Calculated properties

Task: estimate the r2SCAN+rVV10 result for the etch step (*O)2SiF2 + HF(g) → (*O)SiF3 + *OH (HF breaking the Si-O back bond) on a-SiO2 with a surface fluorine concentration of 4.1 at./nm² (Si center, neighbors before reaction F (1.56 Å), F (1.58 Å), O (1.60 Å) and O (1.61 Å), scission of the 1.61 Å bond, 1.45 nm² cell) (remark: one patch of a glass that a learned potential made; one site of one small amorphous model; the surface is metastable, as it has a lower form).
Answer: Si-F distance at the transition state (a bond that the reaction forms) 1.88 Å, O-H distance at the transition state (a bond that the reaction forms) 1.13 Å, F-H distance at the transition state (a bond that the reaction breaks) 1.25 Å, Si-O distance at the transition state (a bond that the reaction breaks) 1.77 Å and lower bound on the transition state's imaginary frequency 701 cm-1

Task: estimate the r2SCAN+rVV10 result for the etch step (*Ge)(*Si)(*SiH)SiF + HF(g) → (*Si)(*SiH)SiF2 + *GeH (HF breaking the Si-Ge back bond; Ge in place of one of the site's Si neighbours) on dimer-reconstructed Si(100)-(2×1) surface with each dimer atom capped by one H (1.18 nm² slab cell).
Answer: Si-F distance at the transition state (a bond that the reaction forms) 1.94 Å, Ge-H distance at the transition state (a bond that the reaction forms) 1.92 Å, F-H distance at the transition state (a bond that the reaction breaks) 1.07 Å, Si-Ge distance at the transition state (a bond that the reaction breaks) 2.81 Å and lower bound on the transition state's imaginary frequency 442 cm-1